Relaxed structures from a DFT study of the aqueous cleavage of the Si-O bond of Si(CH2OH)(OH)2-OSiH3 (a cluster model of a low-k film or a silane's monolayer) by water (helped by H3PO4); 3 further explicit waters

They can include metastable forms and fragments. Learned potentials proposed many of the starting structures.

The reactants' complex (1 C, 19 H, 12 O, 1 P and 2 Si atoms, singlet), relaxed in B3LYP-D4 in a continuum of water:
35
pbc="F F F"
O 1.307 -2.908 0.345
C 2.372 -2.18 -0.293
Si 1.951 -0.361 -0.37
O 0.68 -0.132 -1.365
O 1.64 0.27 1.126
O 3.28 0.407 -0.913
Si 3.938 1.77 -1.566
O 1.235 3.005 1.344
O -1.131 0.114 1.746
P -1.821 1.266 0.919
O -3.339 1.324 1.285
O -1.294 2.597 1.535
O -1.564 1.098 -0.548
O -4.795 -0.524 0.244
O -1.312 -2.213 0.765
O -2.745 -1.26 -1.397
H 1.499 -3.857 0.313
H 2.538 -2.553 -1.32
H 3.318 -2.32 0.261
H -0.126 0.365 -1.067
H 0.752 0.116 1.513
H 5.317 1.914 -1.046
H 3.969 1.642 -3.042
H 3.132 2.956 -1.187
H 1.484 3.43 0.508
H 1.554 2.076 1.264
H -1.23 -0.851 1.353
H -3.93 0.582 0.892
H -0.291 2.788 1.433
H -4.17 -0.922 -0.411
H -4.991 -1.23 0.88
H -0.392 -2.493 0.543
H -1.769 -2.065 -0.094
H -2.756 -1.472 -2.342
H -2.31 -0.38 -1.308

The products' complex (1 C, 19 H, 12 O, 1 P and 2 Si atoms, singlet), relaxed in B3LYP-D4 in a continuum of water:
35
pbc="F F F"
O 1.213 -1.975 -0.143
C 2.479 -1.293 -0.167
Si 2.387 0.569 0.048
O 1.772 1.068 1.48
O 3.953 1.055 -0.042
O -0.2 -1.658 2.148
Si 0.326 -1.938 3.695
O 1.438 1.263 -1.113
O -0.969 2.13 -0.652
P -1.763 1.201 0.337
O -0.937 0.807 1.522
O -2.326 -0.016 -0.472
O -3.015 2.012 0.78
O -4.799 2.584 -0.994
O 0.981 0.156 -3.457
O -0.669 -1.388 -1.894
H 0.779 -1.882 0.739
H 2.941 -1.512 -1.144
H 3.154 -1.722 0.596
H 0.789 1.044 1.576
H 4.178 1.988 0.093
H 1.421 -1.006 4.068
H -0.785 -1.782 4.667
H 0.825 -3.331 3.715
H 1.383 0.861 -2.032
H 0.057 -1.658 -1.255
H -0.019 1.831 -0.844
H -0.556 -0.752 1.929
H -1.666 -0.558 -1.036
H -3.707 2.23 0.062
H -4.397 2.976 -1.787
H 1.696 -0.385 -3.827
H 0.345 -0.487 -3.061
H -1.063 -2.211 -2.222
H -5.244 1.781 -1.312

An intermediate (1 C, 19 H, 12 O, 1 P and 2 Si atoms, singlet), relaxed in B3LYP-D4 in a continuum of water:
35
pbc="F F F"
O -0.016 -1.937 2.044
C -0.967 -0.944 1.594
Si -0.265 0.802 1.292
O -0.584 2.04 2.379
O 0.646 1.208 -0.093
O 1.249 0.406 2.18
Si 1.955 1.12 3.482
O -1.771 1.129 0.326
O -0.368 -2.09 -2.026
P -0.937 -0.782 -2.478
O 0.114 0.39 -2.466
O -2.177 -0.31 -1.66
O -1.395 -0.922 -3.967
O -2.567 1.136 -5.044
O 1.152 -2.706 -0.085
O 3.02 -1.056 0.558
H 0.718 -1.435 2.45
H -1.769 -0.848 2.349
H -1.441 -1.348 0.69
H -1.427 2.497 2.257
H 1.604 1.219 0.046
H 3.217 0.384 3.752
H 1.105 1.038 4.697
H 2.296 2.543 3.228
H -1.869 2.044 0.021
H -2.012 0.316 -0.806
H -3.051 1.646 -4.375
H 0.346 0.744 -1.536
H -1.844 -0.108 -4.373
H -1.924 1.762 -5.415
H 1.945 -2.068 0.001
H 2.47 -0.511 1.171
H 0.633 -2.514 0.785
H 3.357 -0.436 -0.107
H 0.557 -2.41 -0.873

An intermediate (1 C, 19 H, 12 O, 1 P and 2 Si atoms, singlet), relaxed in B3LYP-D4 in a continuum of water:
35
pbc="F F F"
O -0.018 -1.934 2.039
C -0.965 -0.936 1.589
Si -0.253 0.806 1.285
O -0.568 2.048 2.368
O 0.666 1.202 -0.099
O 1.257 0.404 2.18
Si 1.961 1.12 3.482
O -1.753 1.139 0.314
O -0.359 -2.084 -2.035
P -0.926 -0.775 -2.488
O 0.127 0.395 -2.474
O -2.166 -0.302 -1.671
O -1.381 -0.914 -3.978
O -2.514 1.155 -5.071
O 1.152 -2.706 -0.089
O 3.025 -1.067 0.566
H 0.717 -1.436 2.446
H -1.765 -0.836 2.345
H -1.442 -1.338 0.686
H -1.408 2.51 2.241
H 1.623 1.202 0.043
H 3.218 0.378 3.76
H 1.106 1.047 4.693
H 2.311 2.54 3.223
H -1.846 2.054 0.006
H -1.998 0.323 -0.817
H -3.358 1.368 -4.642
H 0.363 0.744 -1.544
H -1.825 -0.098 -4.385
H -1.971 1.952 -4.956
H 1.948 -2.071 0.001
H 2.476 -0.519 1.176
H 0.63 -2.513 0.78
H 3.374 -0.448 -0.094
H 0.561 -2.407 -0.879

An intermediate (1 C, 19 H, 12 O, 1 P and 2 Si atoms, singlet), relaxed in B3LYP-D4 in a continuum of water:
35
pbc="F F F"
O 1.93 -1.78 -1.187
C 1.465 -0.877 -0.161
Si 1.774 0.95 -0.524
O 2.879 1.842 0.349
O 2.696 0.645 -1.933
O 0.694 1.235 1.201
Si 1.237 1.966 2.61
O 0.527 1.842 -1.226
O -2.017 2.073 -0.63
P -2.637 0.81 0.103
O -1.7 0.37 1.21
O -3.057 -0.253 -0.875
O -3.995 1.395 0.712
O -2.15 -2.601 -0.691
O -1.33 -2.256 1.73
O -0.201 -2.939 -2.314
H 2.449 -1.251 -1.821
H 1.942 -1.142 0.799
H 0.385 -1.041 -0.027
H 3.76 1.919 -0.043
H 3.099 1.381 -2.414
H 2.412 1.25 3.149
H 1.538 3.395 2.388
H 0.108 1.846 3.565
H 0.599 1.906 -2.191
H -0.379 -2.505 -3.163
H -1.036 1.991 -0.845
H -0.268 0.884 1.207
H -1.364 -2.722 -1.347
H -3.865 2.077 1.393
H -1.773 -2.595 0.259
H -0.378 -2.403 1.843
H -1.434 -1.272 1.639
H 0.62 -2.501 -1.955
H -2.531 -1.641 -0.811

An intermediate (1 C, 19 H, 12 O, 1 P and 2 Si atoms, singlet), relaxed in B3LYP-D4 in a continuum of water:
35
pbc="F F F"
O -0.621 -1.43 2.103
C -1.394 -0.365 1.552
Si -0.547 1.093 0.678
O -0.351 2.556 1.461
O 0.283 0.876 -0.762
O 1.173 0.689 1.607
Si 1.742 1.441 2.998
O -2.054 1.501 -0.135
O -1.553 -2.269 -2.109
P -1.994 -0.947 -2.62
O -0.83 0.065 -2.907
O -3.042 -0.217 -1.716
O -2.704 -1.165 -4.019
O 0.266 -2.795 -0.163
O 2.415 -1.317 0.66
O 2.984 0.616 -1.234
H -0.281 -1.972 1.36
H -1.962 0.088 2.384
H -2.158 -0.771 0.866
H -1.117 3.147 1.452
H 1.264 0.798 -0.807
H 2.835 0.568 3.489
H 0.669 1.517 4.011
H 2.282 2.781 2.691
H -2.058 2.342 -0.617
H -2.669 0.498 -1.059
H -0.374 -2.582 -0.889
H -0.353 0.417 -2.069
H -3.084 -0.364 -4.422
H 0.322 -3.761 -0.133
H 3.577 1.322 -0.931
H 1.667 -0.16 1.284
H 2.791 -0.826 -0.102
H 3.168 0.515 -2.181
H 1.706 -1.888 0.278
